Computed values

IGZO [P2/m], O–W complex (O_i–W_In), Ga and Zn ordered in rows, charge +3, on the In site with 6 O at 2.17 to 2.23 Å and the O site with 1 Ga at 1.94 Å and 3 In at 2.21 to 2.23 Å, atom: In with 7 O at 2.13 to 2.63 Å, 3.4 Å from the defect | PBEsol ΔSCF on r2SCAN geometries (remark: such values missed their lab check, which had only other elements) | indium 3d core-electron binding energy minus its value at the same site in the defect-free lattice: 1.04 eV | In 3d XPS chemical shift vs. the mean of all indium sites in the defect-free crystal: 1.02 eV
bilayer of a-HfO2 on top of a-In3GaZn2O8, In atom (bonded to 5 O at 2.06 to 2.16 Å; 2.6 Å from the defect's centre; 3.2 Å into the amorphous In3GaZn2O8 from the interface) at N on O's site with added H (charge +2; 1.6 Å into the amorphous In3GaZn2O8 from the interface) in a stack | HSE06 ΔSCF (remark: atoms' shifts narrowly missed their lab check; one small model of the interface; includes a wider rearrangement of the stack; a lower structure may be missing) | In 3d CLS vs. mean BE inside defect-free a-In3GaZn2O8: 0.31 eV
amorphous indium gallium zinc oxide with an atomic ratio of In:Ga:Zn = 4:1:1, In atom (neighbours O at 2.07, 2.11, 2.16 and 2.21 Å; H at 1.80 Å; nearest metal Ga at 3.03 Å; 1.6 Å from the defect) at an O vacancy holding two H (charge +2; as one H on metal and a hydroxyl; the missing O was bonded to 2 In, 1 Ga and 1 Zn; nearest metals In at 1.6 Å, Ga at 2.4 Å, In at 2.5 Å, Zn at 2.8 Å and In at 3.7 Å) | HSE06 ΔSCF on r2SCAN geometries (remark: not checked against measurements; a learned potential made the glass; without the cell's charged background, about 0.2 eV higher per unit of positive charge) | XPS chemical shift ΔE_b of the In 3d level relative to its mean in the defect-free film: 0.07 eV
amorphous InGaO_x (In/Ga = 1/5), In atom (with a share of the trapped electrons; neighbours O at 2.18, 2.18, 2.23 and 2.42 Å; nearest metal Ga at 2.64 Å; 1.52 Å from the defect) at an O vacancy (charge 0; the missing O was bonded to 1 In and 2 Ga; nearest metals In at 1.5 Å, Ga at 1.8 Å, Ga at 2.5 Å, Ga at 3.4 Å and Ga at 3.7 Å) | r2SCAN ΔSCF (remark: not checked against measurements; a learned potential made the glass) | XPS chemical shift ΔE_b of the In 3d level relative to its mean in the defect-free film: -0.05 eV